Calculated properties

compound  symmetry  system  theory  remark  result
Ta2Mo3S5Se5  Cm  -  r²SCAN  -  density of states within about 0.4 eV of the Fermi level 0.366 states/eV per atom
GaIn₄As₃Sb₂  Cm, no. 8  neutral As vacancy (site 3 of 3), 30-atom cell, from the pure elements  SevenNet-l3i5 (machine-learned potential)  -  formation energy 2.09 eV
ordered Sr₀.₈Ca₀.₂S  I4/mmm, no. 139  neutral S vacancy (next to 1 Ca and 5 Sr), 30-atom cell, from the pure elements  PBEsol  -  formation energy 4.81 eV
Pb3CdS2Se2  R3m  -  HSE06  -  calculated widest gap near the Fermi level 1.040 eV; calculated gap between filled and empty levels 1.040 eV
InSc₆S₄  P2₁/m, no. 11  neutral Sc vacancy (3-fold site), 44-atom cell, from the pure elements  PET-OMat-S (machine-learned potential)  -  formation energy 1.54 eV
AgCoY₄(001) surface  C2/c, no. 15  11.6 Å film  HISS  -  work function 2.92 eV
Hf₃Si₂  P4/mbm, no. 127  Fe substitutional on Hf (6-fold site), 1 in 18  r²SCAN+rVV10  doubtful: it includes the strain energy of another functional's geometry  substitution energy 2.52 eV
LiCO2  P21/c  neutral O vacancy (site 2 of 2), 32-atom cell  DD-PBE0  -  calculated gap between filled and empty levels 5.502 eV